Simulation summary

PBEsol predicts that Ca4MgSr (space group No. 123) has a density of states N(E) averaged over approximately E_F ± 0.2 eV of 1.152 states/eV per atom, a G_H of 9.50 GPa, an aggregate Young's modulus Y (VRH) of 24.33 GPa, an elastic stiffness c11 of 30.17 GPa, an elastic stiffness c12 of 10.68 GPa and an elastic stiffness c13 of 15.81 GPa.
HSE12s predicts that an Au atom occupying an Al lattice site (Au_Al) in monoclinic AlNbO4 (substituted fraction x = 1/6) has a computed largest gap near E_F of 3.680 eV and a computed energy gap between occupied and unoccupied states of 3.680 eV.
HSE06 gives a neutral Cu-on-Se antisite (next to 3 Cu and 1 Ge) in TiCu6GeSe8 (space group I-4m2) (32-atom cell) a density of states N(E) averaged over approximately E_F ± 0.4 eV of 0.407 states/eV per atom.
optB88-vdW predicts that the (11-20) face of ordered Hf0.5Zr0.5B2 (space group No. 191) (9.4 Å thick) (remark: doubtful: it includes the strain energy of another functional's geometry) has a surface formation energy of 3.75 J/m2.
B3PW91 predicts that an Ag atom occupying a Sc lattice site (Ag_Sc) in wolframite-type O4ScTa (substituted fraction x = 1/4) has a computed largest gap near E_F of 2.961 eV, a computed energy gap between occupied and unoccupied states of 1.873 eV, a net μ_spin per cell of 2 Bohr magnetons and a largest atomic spin magnetic moment of 0.805 Bohr magnetons.
AM05 gives an Au atom occupying an Ag lattice site (Au_Ag) (8-fold site) in Ag2AsCuO4 (space group No. 1) (substituted fraction x = 1/10) a computed energy gap between occupied and unoccupied states of 0.144 eV.
PBEsol gives a N atom occupying a B lattice site (N_B) (next to 1 B and 2 C) in B2CY (space group No. 55) (substituted fraction x = 1/16) a density of states N(E) averaged over approximately E_F ± 0.4 eV of 0.219 states/eV per atom.
TM predicts that the (110) face of CoNiSnZr (space group No. 216) (11.0 Å thick) (remark: doubtful: it includes the strain energy of another functional's geometry) has a surface formation energy of 1.84 J/m2.